Zn at the Σ5 (001) twist grain boundary in fcc Rh, substituting for Rh 1.1 Å from the boundary plane, one solute atom per 0.72 nm² by DFT (r2SCAN) (remark: this method missed its lab check) -> segregation energy from a substitutional site in bulk Rh (negative if bound) -0.21 eV